| Compound | Space group | System | Functional | Remark | Result |
|---|---|---|---|---|---|
| (101)-oriented IrNiSn₄ surface | #123 | 3.6 Å slab | r2SCAN+rVV10 | doubtful | average DOS within approximately ±0.2 eV of the Fermi level 0.634 states/eV per atom |
| TaAu | - | thin (101)-oriented layer, ~8 Å thick ({221} of the parent cubic lattice), outermost Au replaced by Pd | WC | - | average DOS within approximately ±0.2 eV of the Fermi level 0.472 states/eV per atom |
| (100)-oriented UAsTe surface | #129 | 6.1 Å slab | PBEsol+SOC | - | average DOS within approximately ±0.2 eV of the Fermi level 2.001 states/eV per atom; maximum local spin moment 2.087 μB; maximum on-site orbital magnetic moment (absolute value) 2.838 μB |
| (001)-oriented FeAl surface | #74 | 16.3 Å slab | DFT-HSE06 | doubtful: the cells may be in different spin or electronic states, so their differences needn't come from the stated change | average DOS within approximately ±0.2 eV of the Fermi level 0.239 states/eV per atom; electron spin polarization in an energy window around E_F -23.32 %; maximum local spin moment 2.978 μB |
| Bi3Sb2Te2 | C2/m | (100) surface, 7.2 Å film | DFT (LDA) | - | average DOS within approximately ±0.2 eV of the Fermi level 0.567 states/eV per atom |
| (11-20)-oriented Hf₃ZrN₃ surface | #160 | 6.4 Å slab | DFT-r2SCAN | - | average DOS within approximately ±0.2 eV of the Fermi level 0.560 states/eV per atom |
| (10-10)-oriented MnFeAs surface | #189 | 5.4 Å slab | DFT-HSE06 | - | average DOS within approximately ±0.2 eV of the Fermi level 0.236 states/eV per atom; electron spin polarization in an energy window around E_F 25.15 %; maximum local spin moment 4.049 μB |
| Au4Ag5 | I4/mmm | - | DFT-r2SCAN | - | average DOS within approximately ±0.2 eV of the Fermi level 0.261 states/eV per atom |
| (001)-oriented PtNi₂ surface | #141 | 22.0 Å slab | DFT-PBEsol | - | average DOS within approximately ±0.2 eV of the Fermi level 1.572 states/eV per atom; electron spin polarization in an energy window around E_F -59.37 %; maximum local spin moment 0.782 μB |
| (100)-oriented ordered Zr₀.₇₅Ti₀.₂₅N surface | #139 | 4.5 Å slab | DFT (LDA) | doubtful | average DOS within approximately ±0.2 eV of the Fermi level 0.502 states/eV per atom |
| Mn2VS4 | C2/m | (001) surface, 10.4 Å film | DFT-r2SCAN | - | average DOS within approximately ±0.2 eV of the Fermi level 0.469 states/eV per atom; electron spin polarization in an energy window around E_F 99.80 %; maximum local spin moment 4.168 μB |
| (110)-oriented PtSi₂ surface | #58 | 12.3 Å slab | TM | - | average DOS within approximately ±0.2 eV of the Fermi level 0.292 states/eV per atom |